According to DFT (r2SCAN), Y₃BC₃ (space group No. 123) has a D_calc of 4.88 g cm⁻³, an energy above the convex hull of competing phases of 10 meV/atom, an E_coh of 6.49 eV atom⁻¹ and a density of states at the Fermi level of 0.156 per eV per atom.

At the DFT (r2SCAN) level, Pd6Al2Si (space group P-62m) shows a bulk modulus of 164 GPa.